Calculated properties

## LaCuAl4Ge2 in #166
r2SCAN results
ρ_calc: 4.777 g/cm³
mean nearest-neighbour distance: 2.571 Å
a: 4.165 Å
c-axis lattice parameter: 31.62 Å
average nearest-neighbor distance at the 6-coordinate La site: 3.082 Å

## MgHg2Zn3Se6 in #25
HSE06 results
ρ_calc: 5.909 g/cm³
mean nearest-neighbour distance: 2.526 Å
a: 4.157 Å
lattice parameter b: 4.161 Å
c-axis lattice parameter: 17.80 Å
average nearest-neighbor distance at the 4-coordinate Mg site: 2.562 Å

## Ag5Pd3 in #10
r2SCAN results
ρ_calc: 10.95 g/cm³
mean nearest-neighbour distance: 2.806 Å
a: 6.966 Å
lattice parameter b: 2.855 Å
c-axis lattice parameter: 6.969 Å
lattice angle β of the conventional cell: 110.0 °

## Ba2ScTaO6 in Pmm2
PBEsol results
ρ_calc: 7.167 g/cm³
mean nearest-neighbour distance: 2.155 Å
a: 4.083 Å
lattice parameter b: 8.274 Å
c-axis lattice parameter: 4.091 Å
average nearest-neighbor distance at the 5-coordinate Sc site: 2.073 Å